Task: estimate the r2SCAN result for a H interstitial next to a P-on-Si substitution in alpha-quartz silica (μ$_{tot}$(q = 0) = 0 μB, μ$_{tot}$(q = -1) = 1 μB) (remark: one charge is never the lowest (negative U); one vibration describes it poorly; such values missed their lab check).
Answer: S (q = 0, from the q = -1 geometry) 81, effective phonon energy ħΩ in charge state 0, along the 0/-1 configuration coordinate 25 meV, effective phonon energy ħΩ in charge state -1, along the 0/-1 configuration coordinate 35 meV and emission FWHM at 0 K for hole capture in charge state -1 0.66 eV

Q: What does r2SCAN give for a H interstitial next to an O vacancy in HfZrO$_{4}$ (HZO) (space group Pc, #7) (O site, CN = 2 Hf + 2 Zr, ⟨d⟩ = 2.19 Å, M = 1 μB (q = 0) and 0 μB (q = -1), metastable geometry for q = 0) (remark: one charge is never the lowest (negative U); one vibration describes it poorly; such values missed their lab check)?
A: The S (q = 0, from the q = -1 geometry) is 25, the effective phonon energy ħΩ in charge state 0, along the 0/-1 configuration coordinate is 33 meV, the S (q = -1, from the q = 0 geometry) is 19 and the effective phonon energy ħΩ in charge state -1, along the 0/-1 configuration coordinate is 32 meV.